DFT results

compound	space group	functional	theoretical band gap [eV]
rhombohedral Ba2SrY4O9	R32	HSE06 hybrid DFT	5.29
orthorhombic YbLu2O4	Cmcm	r2SCAN meta-GGA	0.07